Simulation summary

When a single Ti adatom at a B step (with a triangular microfacet) of Pd(111) is calculated with transition-state theory on RPBE with PBEsol's prefactor (remark: the same calculation in r2SCAN+rVV10 missed its lab check on barriers; the adatom is metastable, as it's lower once it enters or rearranges the surface; the saddle is unconfirmed; the slab's magnetism may be an artefact; the prefactor is assumed, and may be tenfold off; only a scale, as the barrier is under 3 kT), the rate per path of descending the step by exchange (100 °C) is 3.3e+11 s⁻¹, the rate per path of descending the step by exchange (250 °C) is 6.7e+11 s⁻¹ and the rate per path of descending the step by exchange (400 °C) is 9.9e+11 s⁻¹.